## L12 ScIn3, dilute Mo dopant
r2SCAN results
solution energy of Mo: 0.92 eV
E_sol(Mo) at the solubility limit: 0.92 eV
Mo-induced volume change per dopant atom: -15.8 Å3
Mo–vacancy binding energy: -0.27 eV

## Ta4SiC2 (Cmcm), dilute Mo solute
r2SCAN results
solution energy of Mo: -0.17 eV
E_sol(Mo) at the solubility limit: 0.80 eV
Mo-induced volume change per dopant atom: -2.2 Å3

## Hf4C3N (R-3m), dilute Mo solute
r2SCAN results
solution energy of Mo: 0.26 eV
E_sol(Mo) at the solubility limit: 0.58 eV
Mo-induced volume change per dopant atom: -4.7 Å3

## Ti5N2 (C2/c, #15), dilute Mo dopant
r2SCAN results
solution energy of Mo: 0.66 eV
E_sol(Mo) at the solubility limit: 0.93 eV
Mo-induced volume change per dopant atom: -1.6 Å3

## ordered Hf0.8Zr0.2C (I4/m, #87), dilute Mo dopant
r2SCAN results
solution energy of Mo: 0.04 eV
E_sol(Mo) at the solubility limit: 0.43 eV
Mo-induced volume change per dopant atom: -6.8 Å3

## WC-type tantalum nitride, dilute Mo dopant
r2SCAN results
solution energy of Mo: 0.00 eV
E_sol(Mo) at the solubility limit: 0.01 eV
Mo-induced volume change per dopant atom: -1.6 Å3

## TaNb8 (I4/mmm), dilute Mo solute
PBEsol results
solution energy of Mo: -0.25 eV
E_sol(Mo) at the solubility limit: 0.18 eV
Mo-induced volume change per dopant atom: -2.6 Å3

## D03 Ta3W (Fm-3m), dilute Mo solute
r2SCAN results
solution energy of Mo: -0.49 eV
E_sol(Mo) at the solubility limit: -0.03 eV
Mo-induced volume change per dopant atom: -2.5 Å3

## ordered Hf0.5Zr1.5N (P-3m1, #164), dilute Mo dopant
r2SCAN results
solution energy of Mo: 1.40 eV
E_sol(Mo) at the solubility limit: 1.59 eV
Mo-induced volume change per dopant atom: -5.0 Å3

## Ti4CN3 (R-3m, #166), dilute Mo dopant
r2SCAN results
solution energy of Mo: 0.34 eV
E_sol(Mo) at the solubility limit: 0.74 eV
Mo-induced volume change per dopant atom: 0.8 Å3

## ordered TiGe0.5Si1.5 (C2221, #20), dilute Mo dopant
r2SCAN results
solution energy of Mo: -1.22 eV
E_sol(Mo) at the solubility limit: 0.09 eV
Mo-induced volume change per dopant atom: -3.0 Å3

## Fe3Co7 (C2/m, #12), dilute Mo dopant
r2SCAN results
solution energy of Mo: 1.05 eV
E_sol(Mo) at the solubility limit: 1.05 eV
Mo-induced volume change per dopant atom: 4.9 Å3

## Hf2GaN (P63/mmc), dilute Mo solute
r2SCAN results
solution energy of Mo: 0.77 eV
E_sol(Mo) at the solubility limit: 0.92 eV
Mo-induced volume change per dopant atom: 1.6 Å3

## Nb5N6 (P63/mcm), dilute Mo solute
r2SCAN results
solution energy of Mo: -0.21 eV
E_sol(Mo) at the solubility limit: 0.20 eV
Mo-induced volume change per dopant atom: -0.3 Å3